Calculated properties

B3LYP-D4/C-PCM gives the first transition state (TS1) for breaking the Si-N bond of the Si3N4 model cluster SiF3-N(SiH3)2 with H3PO4 in water (6 further explicit waters, etchant at 1 mol/L, associative path; at this point: Si-O forms and H transfer) a Si–N(leaving group) distance of 1.688 Å, a magnitude of the imaginary wavenumber of 74 cm^-1, an interatomic distance r(Si-O) for the developing bond of 2.439 Å and a ∠(incoming group···central atom–leaving group) of 83 °.
B3LYP-D4/C-PCM predicts that the sixth transition state in the aqueous cleavage of the Si-N bond of Si(CH3)(NH2)2-NHSiH3 (a cluster model of SiCN) by HF2⁻ with NH4⁺ (3 further explicit waters, etchant at 1 mol/L, its parts already together, associative path; at this point: Si-N breaks) has a Si–N(leaving group) distance of 2.542 Å and a magnitude of the imaginary wavenumber of 102 cm^-1.
B3LYP-D4/C-PCM gives the second intermediate of the SiF3–NHSi(CH3)3 cluster (modelling SiCN) during hydrolytic cleavage of its Si–N bond in water (3 further explicit waters, in pure water, associative path; at this point: adduct) a Si–N(leaving group) distance of 1.754 Å, a Si–O bond distance (new bond) of 1.684 Å and an angle of the new bond relative to the bond to the leaving group of 122 °.
B3LYP-D4/C-PCM predicts that the first intermediate in the wet etching of silicon nitride by H2F3⁻(aq), modeled as Si-N bond breaking in the Si(NHSiH3)F2-NHSiH3 cluster (3 further explicit waters, etchant at 1 mol/L, associative path; at this point: adduct) has a Si–N(leaving group) distance of 1.744 Å.
B3LYP-D4/C-PCM predicts that the third intermediate in the aqueous cleavage of the Si-N bond of Si(NH2)F2-N(SiH3)2 (a cluster model of silicon nitride) by OH⁻ with N(CH3)4⁺ (3 further explicit waters, etchant at 1 mol/L, its parts already together, associative path; at this point: adduct) has a Si–N(leaving group) distance of 2.050 Å.
B3LYP-D4/C-PCM predicts that the third intermediate in breaking the Si-N bond of the SiCN model cluster SiF3-N(CH3)SiH3 with HF2⁻ ions in water (3 further explicit waters, etchant at 1 mol/L, associative path; at this point: adduct) has a Si–N(leaving group) distance of 1.983 Å, a Si–O bond distance (new bond) of 1.799 Å and an angle of the new bond relative to the bond to the leaving group of 88 °.
B3LYP-D4/C-PCM predicts that IM2 in aqueous F⁻ attack cleaving the Si–N bond of the silicon nitride model cluster Si(OH)3–NHSiH3 (4 further explicit waters, etchant at 1 mol/L, associative path; at this point: adduct) has a Si–N(leaving group) distance of 1.995 Å, a Si–F bond distance (new bond) of 1.713 Å and an angle of the new bond relative to the bond to the leaving group of 174 °.
B3LYP-D4/C-PCM gives aqueous SiF2-NH in the ring SiF2NH(SiH2NH) (before the bond indicated by the dash is attacked) a Si–N(leaving group) distance of 1.693 Å.